Calculated properties

With PBE0-D3(BJ), we obtain for the gas-phase reaction Al(N(CH3)2)(C2H5)2 → Al(N(CH3)2) + CH3CH2CH2CH3 (remark: not checked against measurements) an enthalpy of reaction at 298 K of 98.5 kJ/mol and an entropy of reaction at 298 K and 1 bar of 138 J/(mol K).
With PBE0-D3(BJ), we obtain for the gas-phase reaction CH3CH(CH3)NCH2 → CH3CHNCH2 + CH3 (remark: not checked against measurements) an enthalpy of reaction at 298 K of 296.1 kJ/mol and an entropy of reaction at 298 K and 1 bar of 174 J/(mol K).
With ωB97M(2)//PBE0-D3(BJ), we obtain for the gas-phase reaction Al(CH3CH(CH2)CH3)2(dmap) → Al(dmap) + CH3CH(CH3)CH2CH2CH(CH3)CH3 (dmap: 1-dimethylamino-2-propoxide) (remark: not checked against measurements) an enthalpy of reaction at 298 K of 138.7 kJ/mol.
With PW6B95-D3(BJ)//ωB97X-D3(BJ), we obtain for the homogeneous gas reaction in which SiH₂I₂ and SiH₃N(CH₃)₂ swap ligands to yield SiHI₂N(CH₃)₂ and SiH₄ (remark: not checked against measurements) a ΔH_rxn at 298 K of -28.7 kJ/mol.
With ωB97M-V//ωB97X-D3(BJ), we obtain for the gas-phase reaction of Ru(CO)₄ with SiH₂Cl₂ giving the oxidative-addition product Ru(SiH₂Cl)Cl(CO)₄ (remark: this method missed its lab check on transition metals' reaction enthalpies) a ΔH_rxn at 298 K of -108.9 kJ/mol, a molar Gibbs energy change on reaction at 100 °C and a pressure of 1 bar of -42.0 kJ/mol, a molar Gibbs energy change on reaction at 200 °C and a pressure of 1 bar of -23.5 kJ/mol, a molar Gibbs energy change on reaction at 300 °C and a pressure of 1 bar of -5.2 kJ/mol and a molar Gibbs energy change on reaction at 400 °C and a pressure of 1 bar of 13.1 kJ/mol.
Calculations on the homogeneous gas reaction in which NbCl₅ and Al(CH₃)₃ swap ligands to yield Nb(CH₃)Cl₄ and Al(CH₃)₂Cl with CCSD(T)//ωB97X-D3(BJ) (remark: not checked against measurements) yield a ΔH_rxn at 298 K of -56.1 kJ/mol.
Calculations on the gas-phase reaction HCl + cyclo[CH2SiH2CH2SiH2] → CH3SiH2CH2SiH2Cl (second reactant: a molecular model of a carbosilane ring of two Si; surface modeled: a low-k organosilicate) with CCSD(T)//ωB97X-D3(BJ) (remark: not checked against measurements) yield a ΔH_rxn at 298 K of -174.3 kJ/mol.
With r2SCAN-D4//ωB97X-D3(BJ), we obtain for the gas-phase oxidative addition Ir(EtCp)(CO) + H2 → IrH2(EtCp)(CO) (remark: the same calculation in ωB97M-V missed its lab check on transition metals' reaction enthalpies; strong spin-orbit coupling is left out) a ΔH_rxn at 298 K of -238.2 kJ/mol.
With r2SCAN-D4//ωB97X-D3(BJ), we obtain for the gas-phase reaction MoOCl4 + cyclo[CH2SiH2CH2SiH2] → MoO(CH2SiH2CH2SiH2Cl)Cl3 (second reactant: a molecular model of a carbosilane ring of two Si; surface modeled: a low-k organosilicate) (remark: not checked against measurements) a ΔH_rxn at 298 K of -92.5 kJ/mol.
Calculations on the gas-phase reaction of PtCl₂(CO)₂ with CH₃OH giving the oxidative-addition product PtH(CH₃O)Cl₂(CO)₂ with PBE0-D3(BJ)//ωB97X-D3(BJ) (remark: the same calculation in ωB97M-V missed its lab check on transition metals' reaction enthalpies) yield a ΔH_rxn at 298 K of 184.3 kJ/mol.
Calculations on the gas-phase reaction PH2(tBu) + NH3 → PH(tBu)(NH2) + H2 with ωB97M-V//PBE0-D3(BJ) (remark: not checked against measurements) yield an enthalpy of reaction at 298 K of 18.6 kJ/mol, a Gibbs free energy change of the reaction at 298 K and 1 bar of 27 kJ/mol, a Gibbs free energy change of the reaction at 500 K and 1 bar of 33 kJ/mol and a Gibbs free energy change of the reaction at 700 K and 1 bar of 37 kJ/mol.
Calculations on the gas-phase reaction SiBrI3 → SiI3 + Br with RPBE//PBE0-D3(BJ) (remark: not checked against measurements) yield an enthalpy of reaction at 298 K of 295.6 kJ/mol.
With PBE0-D3(BJ), we obtain for the gas-phase reaction Al(CH3CH(CH3)O)(C2H5)2 → AlH(CH3CH(CH3)O)(C2H5) + C2H4 (remark: the same calculation in ωB97M-V missed its lab check) an enthalpy of reaction at 298 K of 134.3 kJ/mol and an entropy of reaction at 298 K and 1 bar of 148 J/(mol K).
Calculations on the gas-phase reaction W(OiPr)6 → WH(OiPr)5 + Me2CO with ωB97M-V//PBE0-D3(BJ) (remark: not checked against measurements) yield an enthalpy of reaction at 298 K of 160.7 kJ/mol, a Gibbs free energy change of the reaction at 298 K and 1 bar of 95 kJ/mol, a Gibbs free energy change of the reaction at 500 K and 1 bar of 51 kJ/mol and a Gibbs free energy change of the reaction at 700 K and 1 bar of 7 kJ/mol.
Calculations on the gas-phase reaction Sn(tBu)(NMe2)3 → SnH(NMe2)3 + Me2C=CH2 with ωB97M-V//PBE0-D3(BJ) (remark: not checked against measurements) yield an enthalpy of reaction at 298 K of 88.9 kJ/mol, a Gibbs free energy change of the reaction at 298 K and 1 bar of 35 kJ/mol, a Gibbs free energy change of the reaction at 500 K and 1 bar of -4 kJ/mol and a Gibbs free energy change of the reaction at 700 K and 1 bar of -42 kJ/mol.
With ωB97M(2)//PBE0-D3(BJ), we obtain for the gas-phase reaction B(OEt)3 → B(OH)(OEt)2 + C2H4 (remark: not checked against measurements) an enthalpy of reaction at 298 K of 59.8 kJ/mol.
With r2SCAN-D4//ωB97X-D3(BJ), we obtain for the gas-phase reaction SiCl3(CH2CH2CH3) + Si(OCH3)(OSiH3)3 → SiCl2(OCH3)(CH2CH2CH3) + SiCl(OSiH3)3 (second reactant: a molecular model of a methoxy group; surface modeled: silica) (remark: not checked against measurements) a ΔH_rxn at 298 K of -5.6 kJ/mol.
Calculations on the gas-phase reaction MoOF4 + cyclo[OSiH2OSiH2] → MoO(OSiH2OSiH2F)F3 (second reactant: a molecular model of a siloxane ring of two Si; surface modeled: silica) with CCSD(T)//ωB97X-D3(BJ) (remark: not checked against measurements; the new group bends back onto the metal, which a surface may not allow) yield a ΔH_rxn at 298 K of -194.3 kJ/mol.
With ωB97M-V//PBE0-D3(BJ), we obtain for the gas-phase reaction WCl5 + H2 → WHCl4 + HCl (remark: not checked against measurements; spin-orbit coupling is treated only roughly) an enthalpy of reaction at 298 K of 73.1 kJ/mol, a Gibbs free energy change of the reaction at 298 K and 1 bar of 60 kJ/mol, a Gibbs free energy change of the reaction at 500 K and 1 bar of 51 kJ/mol and a Gibbs free energy change of the reaction at 700 K and 1 bar of 43 kJ/mol.
With r2SCAN-D4//PBE0-D3(BJ), we obtain for the gas-phase reaction AsH2Et → AsH + C2H6 (remark: not checked against measurements) an enthalpy of reaction at 298 K of 122.1 kJ/mol.
Calculations on the gas-phase insertion NbF5 + SiF2 → Nb(SiF3)F4 with PW6B95-D3(BJ)//ωB97X-D3(BJ) (remark: the same calculation in ωB97M-V missed its lab check on transition metals' reaction enthalpies) yield a ΔH_rxn at 298 K of -111.2 kJ/mol.
Calculations on the gas-phase reaction Sb(NiPr2)3 → SbH(NiPr2)2 + iPrN=CMe2 with PBE0-D3(BJ) (remark: not checked against measurements) yield an enthalpy of reaction at 298 K of 66.0 kJ/mol and an entropy of reaction at 298 K and 1 bar of 232 J/(mol K).
Calculations on the gas-phase protolysis Rh(MeCp)(chd) + HCl → Rh(chd)Cl + MeCpH (MeCpH: 1-methylcyclopentadiene, chd: 1,3-cyclohexadiene) with ωB97M-V//ωB97X-D3(BJ) (remark: this method missed its lab check on transition metals' reaction enthalpies) yield a ΔH_rxn at 298 K of 91.0 kJ/mol, a molar Gibbs energy change on reaction at 100 °C and a pressure of 1 bar of 71.7 kJ/mol, a molar Gibbs energy change on reaction at 200 °C and a pressure of 1 bar of 66.9 kJ/mol, a molar Gibbs energy change on reaction at 300 °C and a pressure of 1 bar of 62.2 kJ/mol and a molar Gibbs energy change on reaction at 400 °C and a pressure of 1 bar of 57.7 kJ/mol.
With ωB97M(2)//PBE0-D3(BJ), we obtain for the gas-phase reaction Al(N(CH3)2)2(hfac) → Al(N(CH3)2)2 + hfac (hfac: hexafluoroacetylacetonate) (remark: not checked against measurements) an enthalpy of reaction at 298 K of 567.6 kJ/mol.